Simulation summary

Q: What does r²SCAN give for Mo substituting for Sc at the Σ5 (210)[001] symmetric tilt grain boundary in L12 Al3Sc (2.68 solute atoms per nm²)?
A: The min. Mo-Al interatomic distance, d_min is 2.65 Å and the expansion normal to the boundary relative to the clean boundary is -0.02 Å.